{"compound": "Zr3Ni3SnGe2", "space_group": "I-4m2", "system": "spin polarization neglected", "method": "r²SCAN", "volume [Å³ per atom]": 17.5}